DFT results

Calculations on SrTiB4C4 in P4/m with GGA-PBEsol yield a theoretical density of 3.880 g cm⁻³, an avg. NN distance r_NN of 1.738 angstrom, a lattice parameter a of 5.329 angstrom, a unit-cell parameter c of 3.418 angstrom and a Ti-site bond length averaged over the 16 nearest neighbours of 2.625 angstrom.

With GGA-PBEsol, we obtain for Ga2BAsSb2 in I-4m2 a theoretical density of 6.866 g cm⁻³, an avg. NN distance r_NN of 2.457 angstrom, a lattice parameter a of 5.085 angstrom, a unit-cell parameter c of 8.767 angstrom and a B-site bond length averaged over the 6 nearest neighbours of 2.515 angstrom.